First-principles data

[r2SCAN+rVV10] P4Se3 (R3m): energy of formation = -0.04 eV/atom